First-principles data

| formula | space group | theory | result |
|---|---|---|---|
| H3O5Tc | P1 | r²SCAN+rVV10 shifted to the HSE06 gap | onset of direct absorption at 1 per μm 4.72 eV; theoretical onset above band gap 0.08 eV; onset of direct absorption at 10 per μm 4.88 eV; direct absorption at 589 nm 0.00 per μm; efficiency of an ideal solar cell 0.5 μm thick by direct absorption 0.0 % |
| 1T-TaS2 | P-3m1 | r²SCAN+rVV10 | field gradient Vzz (Ta) -16.1 ×10²¹ V/m²; field gradient's asymmetry (Ta) 0.00; quadrupole coupling size (Ta) 1233 MHz; highest NQR line (Ta) 264 MHz; field gradient Vzz (S) -0.96 ×10²¹ V/m²; field gradient's asymmetry (S) 0.00 |